## Sr2CaTi3O9 (P4/mmm), under an applied pressure of 4.5 GPa
DFT-PBEsol results
remark: doubtful
hole conductivity effective mass (directional harmonic mean): 1.109 m₀

## LiNbO3-type lithium tantalate
PW91 results
remark: doubtful
hole conductivity effective mass (directional harmonic mean): 1.977 m₀

## InGaAl2O6 (Cm), +3% equibiaxial strain in (010), other strain components zero
DFT-PBEsol results
hole conductivity effective mass (directional harmonic mean): 3.140 m₀
ΔE vs. the undeformed cell: 21.56 meV per atom
average of the two in-plane principal stresses (tension taken as positive): 10.40 GPa

## InGaAl4N6 (Cm), +1.6% biaxial strain in the (100) plane
DFT (LDA) results
remark: doubtful
hole conductivity effective mass (directional harmonic mean): 0.903 m₀

## SnSi4C5 (P3m1), -2% uniaxial strain along [1-100]
GFN1-xTB (tight binding) results
hole conductivity effective mass (directional harmonic mean): 1.111 m₀
ΔE vs. the undeformed cell: 5.128 meV per atom
applied uniaxial stress (σ > 0 for tension): -7.065 GPa

## rhombohedral BaTiO3 (R3m), -3% uniaxial strain along [0001]
PW91 results
hole conductivity effective mass (directional harmonic mean): 1.181 m₀

## Sr2SeSO6 (Pm)
DFT-PBE results
hole conductivity effective mass (directional harmonic mean): 2.721 m₀

## GaAl2P3 (P3m1)
DFT (LDA) results
hole conductivity effective mass (directional harmonic mean): 0.342 m₀